DFT results

Task: estimate the rev-vdW-DF2 on r²SCAN+rVV10 geometries result for the reaction Si-N + H2 → Si-H + H-N of one molecule with one Si-N bond in hydrogenated a-SiCN containing 21 atom % H (Si₄₆N₃₂C₂₆H₂₈ supercell) (representative scissile bond of 1.79 Å, attacked Si center 4-fold coordinated by N, departing N 3-fold by Si, angled 115° and 124° from that bond) (remark: the same calculation in r2SCAN+rVV10 missed its lab check on reaction energies; the glass is a bond-switching model; this glass's gap and easiest reactions may be those of defects).
Answer: E(product) − E(empty glass) − E(free molecule) 1.56 eV

Task: estimate the r²SCAN with a full core hole result for an O atom (neighbours Zn at 1.99 Å (which has 4 O), In at 2.15 Å (6 O), In at 2.19 Å (5 O), Zn at 2.23 Å (5 O)) in amorphous In-Ga-Zn oxide (In:Ga:Zn = 2:1:3) (defect-free, quenched sample 5, 1 eV broadening, energy scale calibrated to ZnO's measured peak) (remark: not checked against measurements; a learned potential made the glass).
Answer: O K-edge XAS peak cross-section (1st of 3 peaks) 0.83 Mb, absolute height of the 2nd of 3 peaks in the oxygen K-edge absorption spectrum 1.04 Mb and O K-edge absorption cross section at the 3rd of 3 peaks 0.30 Mb

Q: What does rev-vdW-DF2 give for the band of the in-plane vibration of H bonded to three Mo (mixed with the up-and-down vibration of H bonded to three Mo; the higher in wavenumber of 2 such; one mode per cell) at the reacting site after the step NH3 → NH2* + H* (NH3 dissociates at a bond to H) on O-covered Mo(110) (2×1, 0.5 ML, threefold hollows) (1.1 nm² per periodic cell) (remark: such values missed their lab check in r2SCAN+rVV10; the product may have lower forms)?
A: The vibrational frequency in the harmonic approximation is 820 cm^-1.

Q: What does r²SCAN give for a Si dangling bond (backed by three Si) with added Cl near the interface of SiO2 on Si0.75Ge0.25(001) strained to Si (d_int = 0.8 Å (in Si₀.₇₅Ge₀.₂₅, from interface #2)) (remark: one site in one model; shallow levels aren't counted; a lower structure may be missing)?
A: The thermodynamically stable charge state for all Fermi levels in the Si₀.₇₅Ge₀.₂₅ gap is 0.00 e.

Task: estimate the transition-state theory on PBEsol result for one Mo atom adsorbed on Cu(111) containing 25 at.% Mo in the topmost layer (remark: not checked against measurements; functionals disagree on its spin; the added element's arrangement is assumed; the prefactor is assumed, and may be tenfold off).
Answer: atomic exchange rate per path, adatom with surface atom, at 25 °C 1.7 s⁻¹, atomic exchange rate per path, adatom with surface atom, at 100 °C 530 s⁻¹, atomic exchange rate per path, adatom with surface atom, at 250 °C 380000 s⁻¹ and atomic exchange rate per path, adatom with surface atom, at 400 °C 1.5e+07 s⁻¹

Task: estimate the ωB97M-V/C-PCM//B3LYP-D4 result for the reaction of the F⁻ anion with Si(OH)₃–OSi(OH)₂F (model compound for SiO₂) that cleaves the Si–O linkage in water (associative attack at 1 molar etchant, with 3 more water molecules included explicitly) (remark: this method missed its lab check).
Answer: Gibbs free energy of the reactant complex relative to the separated reactants at 25 °C -15.3 kJ/mol, Gibbs free energy change at 25 °C from the separated reactants to transition state 1 (Si-F bond-forming step) 19.1 kJ/mol, ΔG(separated reactants → intermediate adduct) at 25 °C -4.1 kJ/mol, G(TS2) − G(separated reactants) for the Si–O bond-breaking step at 25 °C 31.1 kJ/mol and free energy of the product complex with respect to the isolated reactants at 25 °C 12.3 kJ/mol

Q: What does r²SCAN+rVV10 give for a surface Ni atom (bonded to 4 Si, and to 2 C of the adsorbate; 0.1 Å above the adsorbate-free surface's top heavy atom) beside intact adsorbed RuCp2 on bare NiSi(010), in the setting Pnma, whose b is the shortest axis (coverage 0.89 per nm²) (remark: the thin slab distorts; the surface is metastable, as it has a lower form; partly dissociated, with a bond stretched by over 18%)?
A: The shortest Ni-Si bond distance is 2.22 Å, the maximum Ni–Si bond length is 2.34 Å, the min. Ni-C bond length (C in adsorbate) is 2.31 Å and the longest Ni–C bond length to the adsorbate is 2.36 Å.

Q: What does r²SCAN+rVV10 give for 4H-SiC(000-1), with one H on each top C atom, after replacing 6.1 H per nm² by I (0.98 nm² cell) (remark: from a provisional projection; on the hexagonally stacked one of this polytype's two terraces)?
A: The bond-averaged I-C ICOHP for added I atoms with C coordination number 1 is -4.71 eV and the mean ICOBI per I–C bond, added I with 1 C neighbors is 0.90.

Task: estimate the r²SCAN result for a Zn atom (bonded to 4 O; 2.32 Å from the defect) at an O vacancy (charge +2; the missing O was bonded to 1 In, 1 Ga and 1 Zn; nearest metals Zn at 2.3 Å, In at 2.4 Å, Ga at 2.6 Å, In at 3.0 Å and In at 3.2 Å) in amorphous In-Ga-Zn oxide (In:Ga:Zn = 2:3:1) (remark: such values missed their lab check; a learned potential made the glass; includes a lasting rearrangement of the glass; the sign means little, as η is near 1).
Answer: C_Q (e²qQ/h) of ⁶⁷Zn 14.9 MHz and asymmetry parameter of the nuclear quadrupole interaction 1

Task: estimate the GGA-PBEsol result for the band of the antisymmetric Si-C stretch of CH3 bonded to Si (mixed with the rock of CH3 bonded to Si; one mode per cell) at the reacting site after the step SiMe3(NMe2) → SiMe3* + NMe2* on bare InP(110) (1.5 nm² cell) (remark: the product may have lower forms).
Answer: vibrational frequency in the harmonic approximation 668 cm^-1

Task: estimate the optB88-vdW//rev-vdW-DF2 result for atomic nitrogen adsorbed on RuAl(110) exposing both Al and Ru atoms (remark: the same calculation in rev-vdW-DF2 missed its lab check).
Answer: formation energy ΔEf with respect to gaseous NH₃ and H₂ -0.09 eV

Q: What does LAK on r²SCAN geometries give for an In atom (bonded to 5 O; to 6 O without the defect; 2.52 Å from the defect) at an O vacancy (charge +2; the missing O was bonded to 3 In and 1 Zn; nearest metals Zn at 2.1 Å, In at 2.4 Å, In at 2.5 Å, In at 2.6 Å and In at 3.1 Å) in non-crystalline In-Zn oxide of metal composition In:Zn = 5:1 (remark: such values missed their lab check, which had only other elements; a learned potential made the glass)?
A: The quadrupole coupling constant C_Q of ¹¹⁵In is 243 MHz.

Task: estimate the ωB97M-V/SMD//B3LYP-D4 result for the intermediate in the aqueous cleavage of the Si-H bond of Si(SiH3)(OH)2-H (a cluster model of silicon) by water (helped by H3PO4) (3 further explicit waters, etchant at 1 mol/L, associative path; at this point: adduct).
Answer: Si-H Wiberg bond order (bond to the leaving group) 0.86, q_IAO(central Si) 1.21 e and leaving H atom charge (IAO) -0.22 e

Q: What does transition-state theory on rev-vdW-DF2//r²SCAN+rVV10 give for the reaction O-AlMeCl* + H2O2 → O-AlCl(OOH)* + CH4 (co-reactant's ligand exchange; following O-H* + AlMe2Cl → O-AlMeCl* + CH4; the grafted Al is bonded to one O and one OH of the surface) on α-cristobalite SiO2(101) with 4.9 single silanols per nm² (1.63 nm² cell) (remark: r2SCAN+rVV10 missed its lab check on barriers)?
A: The log10 of the pseudo-first-order rate constant (s⁻¹) for reaction of a free site with the gas at 1 Torr and 100 °C is -0.9, the log10 of the pseudo-first-order rate constant (s⁻¹) for reaction of a free site with the gas at 1 Torr and 200 °C is -0.6, the log10 of the pseudo-first-order rate constant (s⁻¹) for reaction of a free site with the gas at 1 Torr and 300 °C is -0.4, the log10 of the pseudo-first-order rate constant (s⁻¹) for reaction of a free site with the gas at 1 Torr and 400 °C is -0.2, the log10 k for the surface reaction of the adsorbed reactant (k in s⁻¹, 100 °C) is 0.1 and the log10 k for the surface reaction of the adsorbed reactant (k in s⁻¹, 200 °C) is 2.6.

Q: What does transition-state theory on HSE06-D3(BJ)//r²SCAN+rVV10 give for the reaction O-SiCl3* + H2O → O-SiCl2(OH)* + HCl (co-reactant's ligand exchange; following O-H* + SiCl4 → O-SiCl3* + HCl; the grafted Si is bonded to one O of the surface) on amorphous InGaZnO₄ with a surface OH concentration of 6.9 per nm² (in-plane supercell area 1.16 nm²) (remark: r2SCAN+rVV10 missed its lab check on barriers; a lower path may exist; one patch of a glass that a learned potential made)?
A: The log10 k (s⁻¹) for barrier crossing from the adsorbed state, 300 °C is 0.2 and the log10 k (s⁻¹) for barrier crossing from the adsorbed state, 400 °C is 2.0.

Q: What does rev-vdW-DF2 give for Ni(CO)4 adsorbed on Al-terminated Ni2Al3(10-11) (remark: this method missed its lab check)?
A: The ΔE_ads (negative for stable adsorption) is -2.14 eV and the ΔE_form (ref. Ni(s), CH₄(g), H₂O(g), H₂(g)) is 6.01 eV.